Computed values

According to r²SCAN+SOC, Ge(Sb) (site 4 of 4) in Al2Ga5Sb7 [I-4m2, no. 119] (substituted fraction x = 1/14) (remark: doubtful: it includes the strain energy of another functional's geometry) has a substitution energy of 0.78 eV. At the PET-OMat-S (machine-learned potential) level, Bi(Cu) in CuH2O6Se2 [P21/c, no. 14] (substituted fraction x = 1/4) (remark: not the ground state) shows a substitution energy of -1.06 eV. At the r²SCAN level, Sr(Ba) in Ba2O6SnTi [Amm2, no. 38] (substituted fraction x = 1/6) shows a substitution energy of 0.00 eV. At the PBEsol level, Na substituting for Al (6-fold site) in Pt2Al3 [P-3m1] (1 in 18) shows a substitution energy of 2.23 eV. According to r²SCAN+SOC, F(N) in Ga2NV3 [P4132, no. 213] (substituted fraction x = 1/4) has a substitution energy of 0.95 eV. According to HSE06, Au(Rh) (site 1 of 3) in B4Ir3Rh3Sc2 [P2/m, no. 10] (substituted fraction x = 1/6) (remark: doubtful: it includes the strain energy of another functional's geometry) has a substitution energy of 2.28 eV. At the r²SCAN+rVV10 level, Mn(Mg) (site 1 of 2) in magnesium orthosilicate (Mg2SiO4) [P-3m1, no. 164] (substituted fraction x = 1/12) shows a substitution energy of 2.08 eV. At the HSE06 level, N(O) in HfOZr3 [R-3m, no. 166] (substituted fraction x = 1/7) shows a substitution energy of 1.76 eV. According to PBEsol, In(Nb) in niobium arsenide (NbAs) [I41md, no. 109] (substituted fraction x = 1/18) (remark: doubtful) has a substitution energy of 3.42 eV. According to r²SCAN, Nb(Sc) in discandium carbide (Sc2C) [P-3m1, no. 164] (substituted fraction x = 1/18) has a substitution energy of 0.38 eV. According to HSE06, S(O) (next to 2 Bi and 1 In) in BiInO4 [Cmmm, no. 65] (substituted fraction x = 1/16) (remark: doubtful: the cell isn't fully relaxed) has a substitution energy of 2.81 eV. At the vdW-DF2 level, Ge substituting for Bi in Ni5GaBi [P4/mmm] (1 in 4) (remark: doubtful: it includes the strain energy of another functional's geometry) shows a substitution energy of -0.53 eV. According to r²SCAN+SOC, Tl(Mg) in Mg2Pt [I4/mcm, no. 140] (substituted fraction x = 1/16) (remark: doubtful: it includes the strain energy of another functional's geometry) has a substitution energy of 0.92 eV. At the r²SCAN+D3(BJ)-ATM level, Bi substituting for Nb in InNbO4 [P2/c] (1 in 4) shows a substitution energy of 7.22 eV. At the PBEsol level, Se(Te) (site 4 of 5) in Cd2Te5Zn3 [R3m, no. 160] (substituted fraction x = 1/20) shows a substitution energy of -0.27 eV. According to r²SCAN+D3(BJ), Ag(Bi) in tetragonal scheelite BVO (substituted fraction x = 1/4) has a substitution energy of 5.24 eV.